First-principles data

Within r²SCAN, a Zn atom (bonded to 4 O; to 5 O without the defect; 2.36 Å from the defect) at an O vacancy holding one H (charge -1; as H on metal; the missing O was bonded to 1 In and 3 Zn; nearest metals In at 1.6 Å, In at 1.8 Å, Zn at 2.0 Å, Zn at 3.6 Å and In at 3.9 Å) in amorphous InGaZnO4 cooled from the melt at 270 K/ps (remark: such values missed their lab check; a learned potential made the glass; metals trap two of the electrons, and in HSE06 such forms are almost never as stable as charge +1; includes a lasting rearrangement of the glass) is found to have a ⁶⁷Zn NQCC (C_Q) of 25.2 MHz and an EFG asymmetry parameter η of 0.66.